PBEsol run on tetragonal AuIn2Sc3(110) surface (P4/mmm, #123), 9.4 Å film finished: surface energy γ = 1.17 J/m²
PBEsol run on trigonal AsAu2Ca2Sb(11-20) surface (P3m1, #156), 4.5 Å film finished: mean distance to the closest neighbouring atom = 2.712 Å, film thickness (nucleus to nucleus) = 3.659 Å, separation of the closest pair of atoms = 2.602 Å
mBEEF run on Cr4Fe5 (I4/mmm) (remark: doubtful: it includes the strain energy of another functional's geometry) finished: E_form = 0.18 eV/atom
HSE06 run on α-O2Te finished: length of lattice vector a = 4.885 Å, cell parameter along the c axis = 7.726 Å, mass per unit volume = 5.750 g/cm3, mean distance to the closest neighbouring atom = 1.870 Å, separation of the closest pair of atoms = 1.870 Å; vs experimental value: a = 4.8 Å (tetragonal), density = 5.89 g/cm³ (288 to 298 K)
HSE06 run on Th3P4-type Sb4Th3, neutral interstitial H atom (H_i), 28-atom cell finished: computed HOMO-LUMO gap = 0.000 eV
PET-OMAD-S (machine-learned potential) run on triclinic C21Hf7Mo2Nb12W7 (P1, #1), close pair (remark: doubtful: the cells may differ in a second way, such as a distortion that only some of them made, so their differences needn't come from the stated change) finished: E(pair) − E(isolated defects) = -0.010 eV
HSE06 run on Zr7C2N5 (P-1), neutral N-on-C antisite, 28-atom cell finished: density of states within about 0.4 eV of the Fermi energy = 0.257 states/eV per atom
MACE-MPA-0 (machine-learned potential) run on Y3Sc2SiTe5 (C2/m) finished: bulk modulus = 48 GPa
PBEsol run on Ca3Mg2In2, (001) film, about 10 Å thick (on the ordered crystal's own axes), with Ba for the outermost Ca finished: work function φ = 2.07 eV
r2SCAN+D3(BJ) run on 4H(a)-Se2Ta, Re on the Ta site (Re_Ta) (site 3 of 3), 1 in 12 finished: substitutional energy = 1.11 eV
r2SCAN run on hexagonal Al3Nb2Ru(10-10) surface (P6_3/mmc, #194), 13.4 Å film finished: mean distance to the closest neighbouring atom = 2.622 Å, film thickness (nucleus to nucleus) = 12.20 Å, separation of the closest pair of atoms = 2.486 Å
r2SCAN run on orthorhombic CoIr3(100) surface (Imm2, #44), 5.4 Å film finished: net spin moment = 0.96 μB per atom
HISS run on orthorhombic AuLa2Rh2(110) surface (Cmmm, #65), 7.6 Å film (remark: doubtful: it includes the strain energy of another functional's geometry) finished: surface energy γ = 1.16 J/m²
HSE06 run on orthorhombic CdSbTl(010) surface (Pnma, #62), 7.4 Å film (remark: doubtful: it includes the strain energy of another functional's geometry) finished: surface energy γ = 0.28 J/m²
LDA run on Sc4TiAl3 (P4/mmm), neutral Ti vacancy, 32-atom cell finished: density of states within about 0.4 eV of the Fermi energy = 0.854 states/eV per atom, spin polarization near EF = 1.87 %, total magnetization of the cell = 8.006 Bohr magnetons, highest spin magnetic moment among all atomic sites = 1.545 Bohr magnetons
r2SCAN+rVV10 run on NiCu2 (P-3m1) finished: density of states within about 0.4 eV of the Fermi energy = 0.635 states/eV per atom